* ordered Hf0.5Zr0.5O2 in Pc, strontium–scandium defect pair (Sr_Hf–Sc_Hf), polar orthorhombic phase, Hf and Zr in alternate (001) planes, charge 0, spin 1/2, about C1 symmetry, nucleus: Sc with 7 O at 2.02 to 2.27 Å, part of the defect, 3.75 Å from the atom with the most spin: DD-PBE0 on HSE06 geometries (remark: not checked against measurements; a lower, rearranged state exists) C_Q(⁴⁵Sc) 20.3 MHz
* bilayer of BiTeBr (Te-Bi-Br from the bottom) on BiTeBr (Br-Bi-Te from the bottom) sliding from AcB CaB to AcB AbC stacking, registry given bottom first, anions in caps: optB86b-vdW (remark: the same calculation in r2SCAN+rVV10 missed its lab check; sensitive to the choice of valence shells) Frenkel–Kontorova width of a shear-type domain wall 2.46 nm
* protonolysis reaction SiH(CH3)3(g) + HBr(g) → SiBr(CH3)3(g) + H2(g): transition-state theory with Eckart tunneling on ωB97M-V//ωB97X-D3(BJ) (remark: this method missed its lab check on rates) log10 of the bimolecular rate constant in cm³/(molecule·s) at 100 °C (high-pressure limit) -29.8, log10 of the bimolecular rate constant in cm³/(molecule·s) at 200 °C (high-pressure limit) -26.2, log10 of the bimolecular rate constant in cm³/(molecule·s) at 300 °C (high-pressure limit) -23.8, log10 of the bimolecular rate constant in cm³/(molecule·s) at 400 °C (high-pressure limit) -22.1
* clean Rh(111) surface, surface Rh atom (bonded to 9 Rh, and to I and Ti of the adsorbate; 0.1 Å above the adsorbate-free surface's top heavy atom; one of 4 alike) beside intact adsorbed TiI4, at a coverage of 1.01/nm²: r²SCAN ΔSCF on r²SCAN+rVV10 geometries (remark: its lab check passed, but had no case like this; partly dissociated, with a bond stretched by over 18%; at best metastable, as a reacted form is lower) Rh 3d5/2 BE (vs. E_F, one-point calibration to experiment) 306.89 eV, Rh 3d5/2 chemical shift referenced to the substrate's own Rh 3d5/2 line -0.33 eV, initial-state contribution to the Rh 3d5/2 core-level shift relative to the substrate peak -0.46 eV, final-state contribution to the Rh 3d5/2 core-level shift relative to the substrate peak 0.13 eV
* Ru(0001)-(2×2)-O (hcp hollow, 1/4 ML), band of the C-H stretch of CH bonded to two C and Pt (4 modes per cell) at the reacting site after the step Pt(MeCp)Me3 → C9H15Pt* + H* (Pt(MeCp)Me3 dissociates at a C-H bond of the ring's methyl), computational cell 1.0 nm² in area: PBEsol (remark: not checked against measurements; the product may have lower forms) infrared band strength per cell for out-of-plane polarisation 0.3 km/mol
* argutite (germanium dioxide), silicon–gallium defect pair (Si_Ge–Ga_Ge), charge +1, spin 1, about Cs symmetry, nucleus: Ge with 6 O at 1.82 to 1.98 Å, 1.98 Å from the atom with the most spin: r²SCAN on HSE06 geometries (remark: the isotropic part lacks core polarization) isotropic component of the germanium-73 hyperfine tensor 4.10 MHz, anisotropic ⁷³Ge hyperfine coupling constant b (A∥ = a + 2b) 0.13 MHz
* acid hydrolysis of the W–N bond by aqueous H3O⁺ in the WO2(OH)-NHWO2OH cluster model of an oxidized tungsten nitride surface, explicit solvation by 3 extra waters, 1 molar etchant, hydrolytic mechanism: ωB97M-V/C-PCM//B3LYP-D4 (remark: this method missed its lab check; the metal has fewer neighbors than in many solids, so may react far more easily than its film; the metal may hold too few waters; ωB97M-V's barriers on metals are below measured ones; forms with a further bridge, which can be much lower, were left out) Gibbs energy of activation at 25 °C taken as the largest increase from the reactants or any preceding minimum 53.0 kJ/mol, base-10 logarithm of the per-bond Eyring rate in s⁻¹ at 25 °C and an etchant concentration of 1 mol L⁻¹ 3.5
* α-cristobalite SiO2(101) surface with 4.9 single silanol groups per nm², band of the antisymmetric Ru-C stretch of CH bonded to two C and Ru (mixed with the skeletal bend at CH bonded to two C and Ru; one mode per cell) at the reacting site before the step O-Ru(C5H5)* + H2O → O-Ru(OH)* + CpH (earlier: RuCp2 binds at O-H and loses Cp as CpH), computational cell 1.6 nm² in area: r²SCAN+rVV10 (remark: not checked against measurements) infrared band strength per cell for out-of-plane polarisation 2.0 km/mol